AlN, Ge_Al-C_N complex, charge -1, spin 1/2, about Cs symmetry, nucleus: Al with 4 N at 1.85 to 1.91 Å, 3.16 Å from the atom with the most spin, mean of 2 alike by HSE06 (remark: this charge is never the stable one; rough, as it's sensitive to the k-mesh; the isotropic part lacks core polarization) -> principal ²⁷Al hyperfine coupling of smallest magnitude 8.68 MHz, ²⁷Al principal hyperfine constant A_ii (middle in magnitude) 9.23 MHz, ²⁷Al principal hyperfine constant A_ii (largest in magnitude) 12.5 MHz
alpha-Al2O3 [R-3c], V_Al-Zn_Al complex, charge -2, spin 1, about C1 symmetry, nucleus: Al with 6 O at 1.83 to 1.96 Å, 4.66 Å from the atom with the most spin by HSE06 (remark: the isotropic part lacks core polarization) -> principal ²⁷Al hyperfine coupling of smallest magnitude -8.84 MHz, ²⁷Al principal hyperfine constant A_ii (middle in magnitude) -10.7 MHz, ²⁷Al principal hyperfine constant A_ii (largest in magnitude) -10.9 MHz